{"compound": "WS2", "system": "sheet", "method": "PET-MAD-S 1.6 (machine-learned potential)", "remark": "without LO-TO splitting", "highest optical phonon frequency at Γ [cm⁻¹]": 403}